Ta₃B₄ (Immm), (111) top surface, current along [1-10], single crystal with fully diffuse surfaces by r2SCAN + a Boltzmann size-effect model (remark: not checked against measurements; its bulk resistivity comes from a calculation that missed its lab check) => ρ_film (5 nm, 295 K) 16.5 μΩ cm, ρ_film (10 nm, 295 K) 12.8 μΩ cm, ρ_film (20 nm, 295 K) 10.8 μΩ cm